Computed values

Ru(0001)-p(2×2)-O (θ = 1/4, hcp sites), surface Ru atom (bonded to O and 9 Ru, and to Cl of the adsorbate; 1.1 Å below the adsorbate-free surface's top heavy atom; one of 2 alike) beside intact adsorbed NbCl5, coverage = 0.99/nm2 by r2SCAN ΔSCF on r2SCAN+rVV10 geometries (remark: its lab check passed, but had no case like this) → binding energy of the Ru 3d5/2 photoemission line (zero at the Fermi level, calibrated using one measured line) 280.14 eV, E_B(Ru 3d5/2) − E_B(substrate Ru 3d5/2) 0.14 eV, Ru 3d5/2 initial-state shift vs. the substrate line 0.20 eV, final-state contribution to the Ru 3d5/2 core-level shift relative to the substrate peak -0.06 eV